Computed values

SOGGA gives Bi2 Na4 Zn1 (#166) a volume per atom of 32.9 Å³/atom.
DFT-r2SCAN predicts that O4 Pt1 Se1 (#63) (remark: doubtful) has a reciprocal of the direction-averaged inverse hole effective mass of 2.472 m0.
HISS predicts that ScTe (P63/mmc) (+0.75% biaxial strain in the (10-10) plane) (remark: doubtful: the k-mesh, or the interpolation on it, may be too coarse) has a density of states within about 0.2 eV of the Fermi energy of 0.442 states/eV per atom.
r2SCAN+rVV10 predicts that ZrTaGaC (P3m1) has a formation enthalpy of -0.76 eV atom⁻¹.
LAK gives Br1 N3 Pb1 (#11) a median optical transition energy of 5.647 eV.
DFT-PBEsol gives ordered RuIn0.2Al0.8 (#123) a softest optical mode frequency at q = 0 (negative if unstable) of 78.49 1/cm.
AM05 gives Pd1 Si2 Ti1 (#47) a volume per atom of 13.8 Å³/atom.
DFT (LDA) predicts that Ca1 Ge1 Li1 (#194) (remark: doubtful) has a density of states within about 0.2 eV of the Fermi energy of 0.490 states/eV per atom.